Relaxed structures from a DFT study of one O atom on free-standing graphene with a divacancy whose 4 rim atoms are replaced by O

They can include metastable forms, forms that only their symmetry keeps from distorting, and reference structures, such as a clean host or a free molecule. Many lattices were held, and may come from another functional. Learned potentials proposed many of the starting structures, and made any amorphous part.

A sheet (66 C and 5 O atoms), relaxed in r2SCAN+rVV10:
71
Lattice="14.7365 0 0 -7.3683 12.7622 0 0 0 14" pbc="T T F"
O 8.532 10.608 5.746
C -5.498 10.252 6.686
C -4.326 11.053 7.109
O 1.863 0.391 7.169
C -3.094 8.882 7.245
C 9.19 8.853 7.198
C -3.103 10.319 7.237
C -4.315 12.447 7.195
C 4.284 0.377 7.314
C 1.836 1.762 7.277
C 4.295 1.792 7.347
C 0.615 2.47 7.334
C 3.053 2.491 7.326
C -1.859 6.734 7.348
C -4.326 8.156 7.268
C -1.873 8.166 7.312
C -1.87 11.004 7.328
C 6.74 0.367 7.407
O -0.599 1.803 7.37
C 6.753 1.78 7.423
C 5.52 2.494 7.398
C 12.941 2.474 7.426
C -1.832 3.885 7.398
C 0.619 3.888 7.358
C 3.061 3.906 7.367
C 5.523 3.916 7.42
C 10.447 3.878 7.439
C -0.61 4.607 7.37
C 1.837 4.608 7.364
C 4.295 4.618 7.404
C 6.751 4.623 7.45
C 9.211 4.603 7.436
C 11.669 4.593 7.412
C -3.077 6.019 7.379
C -0.625 6.022 7.362
C 1.826 6.03 7.384
C 4.291 6.038 7.425
C 9.203 6.031 7.412
C 0.601 6.735 7.373
C 3.052 6.736 7.419
C 10.429 6.735 7.37
C 7.976 6.757 7.445
C 0.592 8.153 7.387
C 7.968 8.19 7.41
C -0.637 8.87 7.354
C 1.814 8.856 7.436
C -0.642 10.286 7.371
C 0.586 10.995 7.424
C -1.862 12.421 7.351
C 0.599 12.414 7.438
C 9.197 0.356 7.478
C 11.734 1.726 7.497
C 9.225 1.772 7.474
C 7.99 2.486 7.453
C 10.472 2.458 7.473
C 7.984 3.905 7.451
C 6.748 6.041 7.464
C 5.518 6.752 7.453
C 3.048 8.151 7.46
C 5.517 8.18 7.508
C 4.269 8.854 7.523
C 1.805 10.276 7.458
C 3.025 10.976 7.521
C 3.047 12.394 7.531
C 11.656 0.298 7.581
C 6.729 8.907 7.566
C 4.247 10.269 7.573
C 5.432 10.977 7.722
O 5.423 12.35 7.724
C 6.716 10.337 7.887
O 7.716 10.995 8.254

A sheet (66 C and 5 O atoms), relaxed in r2SCAN+rVV10:
71
Lattice="14.7365 0 0 -7.3683 12.7622 0 0 0 14" pbc="T T F"
O 7.968 10.93 6.186
O 5.479 12.367 6.189
C 11.67 0.309 6.283
O 1.856 0.401 6.253
C 4.274 0.366 6.27
C 6.746 0.355 6.292
C 9.214 0.355 6.317
C 11.741 1.731 6.269
O -0.583 1.809 6.253
C 1.837 1.783 6.263
C 4.294 1.793 6.274
C 6.759 1.774 6.29
C 9.234 1.765 6.297
C 0.624 2.484 6.263
C 3.063 2.495 6.271
C 5.522 2.486 6.283
C 7.992 2.475 6.291
C 10.482 2.456 6.283
C 12.948 2.488 6.261
C -1.822 3.886 6.27
C 0.627 3.902 6.271
C 3.071 3.91 6.279
C 5.529 3.904 6.289
C 7.99 3.894 6.289
C 10.461 3.877 6.284
C -0.597 4.616 6.274
C 1.849 4.616 6.279
C 4.303 4.614 6.289
C 6.759 4.603 6.294
C 9.222 4.595 6.29
C 11.676 4.595 6.28
C -3.068 6.022 6.29
C -0.611 6.027 6.282
C 1.842 6.035 6.289
C 4.298 6.03 6.306
C 6.756 6.022 6.307
C 9.216 6.012 6.298
C -1.846 6.742 6.288
C 0.614 6.741 6.288
C 3.07 6.739 6.306
C 5.528 6.736 6.325
C 7.984 6.72 6.305
C 10.441 6.735 6.304
C 7.97 8.138 6.334
C -4.302 8.158 6.314
C -1.855 8.161 6.289
C 0.604 8.157 6.293
C 3.067 8.157 6.325
C -3.091 8.881 6.295
C -0.625 8.868 6.288
C 1.834 8.863 6.307
C 9.2 8.87 6.325
C -5.57 10.262 6.28
C -3.117 10.307 6.281
C -0.634 10.285 6.29
C 1.825 10.276 6.306
C -4.373 11.035 6.267
C -1.875 10.999 6.283
C 0.596 10.989 6.299
C 3.06 10.972 6.336
C -1.861 12.411 6.28
C 0.609 12.411 6.306
C 3.08 12.404 6.328
C -4.322 12.458 6.26
C 5.532 8.153 6.377
C 6.764 8.827 6.4
C 4.292 8.868 6.378
C 4.26 10.272 6.402
C 6.792 10.286 6.57
C 5.51 11.026 6.571
O 6.219 10.772 7.814
